We ran PBEsol on orthorhombic cesium peroxide [No. 71] (ε_biax = -1% in the (100) plane) and found that its longest center-to-vertex distance in the Cs coordination polyhedron is 3.045 angstrom and its relative change in the (100) interplanar spacing is 0.961 %.